Computed values

At the HISS level, an O vacancy near the amorphous SiO2/β-Ga2O3(-201) interface (6.1 Å into the β-Ga2O3 from interface 2, at a site bonded to 4 Ga) (remark: one site in one model; not converged with the cell's size; an unsure charge correction; the same calculation in HSE06 missed its lab check) shows an ε(+2/0) − E_VBM(β-Ga2O3) of 3.70 eV.
According to DFT-r2SCAN, an O vacancy with 2 N in place of 2 O beside it near the interface of amorphous Al2O3 on β-Ga2O3(-201) (1.1 Å into the amorphous Al2O3 from interface 1) (remark: one site in one model; a metastable level in HSE06; involves a charge at which two N have bonded as N2 or its anion; the defect moves or rebonds away from this site; includes a wider rearrangement of the stack; the same calculation in HSE06 missed its lab check) has an ε(+2/+1) − E_VBM(β-Ga2O3) of 2.16 eV.